{"compound": "ordered Rb1.5KLi0.5P", "space_group": "R-3m, rhombohedral", "method": "PET-OMat-S+D3(BJ) (machine-learned potential)", "mean atomic volume [Å³/atom]": 30.9}
{"compound": "GeCu2O4", "space_group": "C2/c", "method": "PBEsol", "remark": "doubtful: it relaxed to a cell whose proportions differ from the given one's by over 8%", "mean atomic volume [Å³/atom]": 10.9}
{"compound": "ordered RbTe0.75Se0.25", "space_group": "Pm, monoclinic", "system": "+1.5% (001) biaxial strain", "method": "PBEsol", "calculated electronic band gap [eV]": 0.84}
{"compound": "ZnInCsSe2", "space_group": "Cmme, orthorhombic", "method": "PBEsol", "formation enthalpy [eV per atom]": -0.62}